Calculated properties

C6H4ClNO (P21), -1% biaxial strain in the (100) plane
functional: rVV10
remark: doubtful
conduction-band effective mass: 2.59 m0

orthorhombic Ag₂Tl (Cmcm, #63)
functional: HSE
formation energy per atom: 0.1 eV/atom

Mg2GaAl3O8 (R3m), +1.2% biaxial strain in the (10-10) plane
functional: GGA-PBEsol
conduction-band effective mass: 0.33 m0

orthorhombic Zr₃NbTi₂Ge₄ (Amm2, #38), +1.6% biaxial strain in the (100) plane
functional: PBEsol+DMFT
largest long-lived d-shell local moment in the paramagnetic state: 0.276 Bohr magnetons
maximum instantaneous local moment of a d shell: 1.749 Bohr magnetons
ratio of the quasiparticle effective mass to the band mass: 1.144

trigonal ordered Ga₀.₅Al₀.₅N (P3m1, #156), P3m1 order with 25% unlike pairs
functional: PET-OMAD-S (machine-learned potential)
volume: 11 Å³/atom

Sc2TaNbO8 (P2)
functional: MACE-MPA-0+D3(BJ) (machine-learned potential)
formation energy per atom: -3.3 eV/atom

rhombohedral Nb₅Ga₂C₃ (R3̄m, #166)
functional: DFT-LDA
density of states N(E) averaged over approximately EF ± 0.2 eV: 0.333 states/eV per atom

GeSi4C4Sn (Cm)
functional: vdW-DF3-opt1
remark: doubtful: it includes the strain energy of another functional's geometry
formation energy per atom: 0.2 eV/atom

monoclinic ordered Y₂Hf₁.₅Zr₁.₅O₉ (Cm, #8), at 2.5 GPa
functional: MS2
calculated bandgap energy: 3.2 eV

1T-HfSe₂
functional: HLE17
harmonic mean of the directional hole effective masses: 0.315 m0

monoclinic MgCu₂SiS₂Se₂ (C2, #5)
functional: MS0
volume: 20 Å³/atom

tetragonal NaLiBeGeSe₄ (I4̄, #82), +1% uniaxial strain along [001]
functional: HSE
conduction-band effective mass: 0.67 m0

tetragonal ZnTiN₂ (I4₁/amd, #141)
functional: TM
volume: 10 Å³/atom

monoclinic CsAg₂AuS₂ (C2/c, #15)
functional: MS-B86bl
remark: doubtful: it includes the strain energy of another functional's geometry
formation energy per atom: -0.5 eV/atom

orthorhombic SrAg₂Pt (Cmcm, #63)
functional: GGA-PBEsol
formation energy per atom: -0.3 eV/atom

Ti5Mo4Al (P4/mmm)
functional: HSE
density of states N(E) averaged over approximately EF ± 0.2 eV: 0.937 states/eV per atom

SiN2 (Pa-3), +2.4% biaxial strain in the (001) plane, other dimensions held
functional: GFN1-xTB (tight binding)
calculated bandgap energy: 6.8 eV

monoclinic Sr₂CaGa₂As₄ (C2/m, #12), -1.2% biaxial strain in the (001) plane
functional: GGA-PBEsol
calculated bandgap energy: 0.0 eV

trigonal ordered Hf₀.₂₅Zr₀.₇₅P (P3̄m1, #164), P-3m1 order with 5% unlike pairs
functional: vdW-DF-C09
calculated bandgap energy: 0.0 eV

monoclinic K₃BP₂ (C2/c, #15)
functional: DD-RSH-CAM
calculated minimum direct band gap: 3.353 eV

rhombohedral ScInTe₂ (R3̄m, #166)
functional: SG4
formation energy per atom: -0.8 eV/atom

trigonal Mn₆O (P3̄1m, #162)
functional: vdW-DF3-opt1
density of states N(E) averaged over approximately EF ± 0.2 eV: 1.120 states/eV per atom

trigonal Nb₃Co₈Zn (P3m1, #156)
functional: r²SCAN
density of states N(E) averaged over approximately EF ± 0.4 eV: 1.105 states/eV per atom
degree of spin polarisation around EF: -21.37 %
max. atomic spin moment ms: 1.543 Bohr magnetons

Au2HfSe3 (C2/m)
functional: r²SCAN
conduction-band effective mass: 0.54 m0

tetragonal Ag₄CuAuTa₂Te₈ (I4̄m2, #119)
functional: r²SCAN
volume: 32 Å³/atom

hexagonal Pd₃Co (P6₃/mmc, #194), +1.5% biaxial strain in the (0001) plane
functional: GGA-PBEsol
total energy per atom referenced to zero strain: 6.287 meV atom⁻¹
average of the two in-plane principal stresses (tension taken as positive): 4.562 GPa

orthorhombic Hf₂TiMoN₂ (Amm2, #38)
functional: r²SCAN
formation energy per atom: -1.2 eV/atom

trigonal Ag₂SnP₂ (P3̄m1, #164)
functional: r²SCAN
volume: 20 Å³/atom

monoclinic SnF₄ (C2/c, #15), at 3 GPa
functional: mBJ
conduction-band effective mass: 0.70 m0

monoclinic MnO₄ (P2/m, #10), spins alternating (001) planes
functional: HSE06+D3(BJ)
max. atomic spin moment ms: 2.817 Bohr magnetons

full-Heusler ZrCo₂Ga (Fm3̄m, #225)
functional: DFT-LDA
remark: doubtful: the smearing may have much effect on the result
magnetic moment per atom: 0.1 μB per atom

Ag2CdZrSSe3 (Amm2)
functional: r²SCAN
conduction-band effective mass: 0.71 m0